DFT results

- Fe6Co5Ni [Cmmm, No. 65], +1% (100) biaxial strain: EAM (force field) energy relative to the unstrained cell 0.820 meV/atom, mean in-plane stress, positive in tension 1.203 GPa
- LiCuFeF4 [P4122, No. 91]: PBE+U volume 13.2 Å³ per atom
- Sn4NF4Cl [Cm, No. 8]: rVV10 (remark: without LO-TO splitting) top optical phonon 644 cm⁻¹
- ordered LiTa0.5Nb0.5O3 [C2, No. 5], -1% (100) biaxial strain: SevenNet-0 (machine-learned potential) volume 12.2 Å³ per atom
- CdMg2O3 [P3m1, No. 156]: PBE0@PBE calculated smallest direct gap 3.085 eV
- HfZrSe4, sheet: DFT-r2SCAN (remark: doubtful) mean electron mass 0.33 electron masses
- WTiSi2 [P-6m2]: DFT-PBEsol lowest optical phonon at the zone centre (negative if imaginary) 161.8 cm⁻¹
- ordered Ge0.75Si0.25 [R3m, No. 160], -1.2% (11-20) biaxial strain: SevenNet-0 (machine-learned potential) energy relative to the unstrained cell 1.949 meV/atom, mean in-plane stress, positive in tension -1.166 GPa
- CoO [R3m]: DFT-PBEsol lattice constant a 3.139 Å, lattice constant c 7.435 Å, density 5.883 g/cm³, mean distance to the nearest neighbour 1.858 Å, shortest distance from Co to its first shell of neighbours 1.858 Å, longest distance from Co to its first shell of neighbours 1.916 Å [measured: CoO (cubic, Fm-3m): density 6.43 g/cm³]
- HfSSe [P3m1, No. 156], +1.5% (0001) biaxial strain: DFT (LDA) lowest optical phonon at the zone centre (negative if imaginary) 110.0 cm⁻¹
- ordered Hf0.75Zr0.25O2 [P-4m2, No. 115]: HSE06@PBE calculated smallest direct gap 6.380 eV
- magnetite (Fe3O4): DFT-PBE net moment 0.57 μB per atom [measured: saturation moment per atom 0.586 μB (magnetite, 0 K)]
- KScTi2O6 [Amm2]: r²SCAN+D3(BJ) mean electron mass 2.96 electron masses
- Zn3SeTe2 [P3m1, No. 156]: GW (G0W0 from LDA) calculated smallest direct gap 1.382 eV
- ordered MgGe0.5Si0.5O3 [R3, No. 146], 12% unlike-species pairs, R3 ordering: rigid-ion Morse (force field) elastic constant C11 -175.0 GPa, elastic constant C12 633.9 GPa, elastic constant C13 68.99 GPa, elastic constant C33 258.1 GPa, elastic constant C44 -244.8 GPa, highest zone-centre vibration of the computed cell 924.6 cm⁻¹
- BaSnS3 [Imma, No. 74]: DFT-PBE density 4.485 g/cm³, mean distance to the nearest neighbour 2.701 Å, lattice constant a 7.071 Å, lattice constant b 10.08 Å, lattice constant c 7.317 Å, mean distance from the S site to its 2 nearest neighbours 2.595 Å [measured: BaSnS3 (monoclinic): density 4.14 g/cm³ (experimental)]